Crystal & Symmetry & Case & Theory & Remark & Result \\
\hline
Si & Fd-3m & cleavage fracture on (211) planes, a cut that shares one atomic plane's atoms between the two sides, reconstructed in a cell of 3.85 × 18.84 Å & HSE06 on r2SCAN geometries & not checked against measurements; may depend on the slab's thickness; the slab may have begun to change phase, so it may depend on the thickness & relaxed work of separation W_sep for the lowest-energy structure found with r2SCAN (both surfaces combined) 3.05 J/m2 \\
Al,Nb:HfO2, orthorhombic Pbcn, 12.5% Al + 12.5% Nb on cation sites & - & relaxed lattice parameters and positions (zero stress), one Hf24Al4Nb4O64 SQS, no configurational averaging & HSE06 on r2SCAN+rVV10 geometries & not checked against measurements & total energy relative to the ferroelectric orthorhombic phase (Pca21) -52.2 meV per formula unit \\
single Ti atom adsorbed on the Se side of free-standing 2H Janus WSSe monolayer & - & - & HSE06 & such values missed their lab check & (+2/+1) level relative to the valence band maximum -0.10 eV; (+2/+1) level's depth below the conduction band minimum 2.34 eV; position of the +2/+1 defect transition level relative to E_vac -5.91 eV \\
interstitial oxygen in amorphous indium gallium oxide (In:Ga = 2:1) & - & mean value over the sites & HSE06 & a learned potential made the glass; not checked against measurements, and a related check on crystals missed & (0/-2) level relative to the valence band maximum 1.66 eV \\
planar-constrained hexagonal h-AlN with 4.17% of the cations replaced by B & - & -2% biaxial strain relative to the wurtzite phase's (0001) plane, one Al46B2N48 SQS cell & LDA & the same calculation in HSE06 missed its lab check & calculated band gap Eg (counting any defect levels) 3.91 eV \\
β-Si3N4 & P6_3/m & boron replacing silicon next to phosphorus replacing silicon, charge -1, spin 1/2, about C1 symmetry, nucleus: B with 4 N at 1.59 to 1.61 Å, part of the defect, 3.04 Å from the atom with the most spin & HSE06 & this charge is never the stable one & CQ(¹¹B) -0.24 MHz; EFG asymmetry parameter η 0.56; N↑ − N↓ in the atom's Voronoi cell 0.056 electrons; s-orbital spin population in the atom's PAW sphere 0.013 electrons; net p-electron spin within the atom's projector augmented-wave sphere 0.038 electrons \\
reaction 2 Ir(CH2CHCH2)(CO)3(g) + 11 AlH3(N(CH3)3)(g) → Ir2Al9(s) + 2 AlH2(CH2CHCH2)(g) + 11 N(CH3)3(g) + 6 CO(g) + 29/2 H2(g) & - & - & ωB97M(2) with measured sublimation enthalpies and rev-vdW-DF2's formation energy of the solid & the same calculation in ωB97M-V missed its lab check & enthalpy of reaction at 298 K 1.42 eV \\
InF(NH2)2 → In(NH2)2 + F (gas phase) & - & - & CCSD(T)//ωB97X-D3(BJ) & not checked against measurements & ΔE_diss(0 K) 4.95 eV \\
Si adatom on the Si-terminated (001) surface of MnP-type RhSi & - & most stable termination, unreconstructed & r²SCAN & this method missed its lab check on pure metals' adatoms; its lowest form is Si vacancy plus 2 × Si adatom; a lower path may exist; a lower form of the defect may exist; this ideal face wouldn't be stable in equilibrium & migration energy perpendicular to [010] 1.11 eV; E_saddle (⊥ [010], relative to the unreconstructed defect) 0.98 eV \\
anosovite-type Ta3N5 & - & magnesium replacing tantalum, Wyckoff position 8f, coordinated by 6 N at 2.09 Å on average & DD-RSH-CAM & - & (+1/0) level relative to the valence band maximum 1.18 eV; donor ionization energy (+1/0) 1.12 eV \\
fcc Ir & Fm-3m & He migration by the interstitial mechanism, path: the lowest for long-range travel & RPBE & - & E_mig 0.16 eV \\
amorphous HfO2 with 6.7 OH per nm² & - & reaction HfCl4 → HfCl3* + Cl* at a full inhibitor layer of ethanol (bound by EtOH + OH* → C2H5O* + H2O; 5.9 per nm²), less one molecule per cell,, 1.19 nm² cell & r2SCAN+rVV10 & not checked against measurements; one patch of a glass that a learned potential made & reaction energy from the separated reactants to the adsorbed products -1.00 eV \\